Simulation summary

| formula | system | method | remark | result |
|---|---|---|---|---|
| Ge dangling bond back-bonded to three O atoms near the GeO2/Ge(110) interface | 2.0 Å into the amorphous GeO2 from interface 2 | DFT-HSE06 | one site in one model; this method missed its lab check | Fermi-contact term A_iso for Ge-73, atom of highest spin density, q = 0 -604.7 MHz |
| Ge dangling bond (backed by two Si and one Ge) with added OH near the interface of SiO2 on relaxed Si0.25Ge0.75(001) | 0.9 Å into the Si0.25Ge0.75 from interface 1 | DFT-HSE06 | one site in one model; the passivant also bonds to other atoms; its rebonding leaves an atom further out short of a bond; this method missed its lab check | Fermi-contact term A_iso for Ge-73, atom of highest spin density, q = +1 -94.7 MHz |